Computed values

formula	symmetry	theory	remark	mixing enthalpy with respect to P4mm YGaO2Se and P4mm ScGaO2Se [meV per atom]
tetragonal YScGa2O4Se2	I4mm	HISS	doubtful: it includes the strain energy of another functional's geometry	-1.140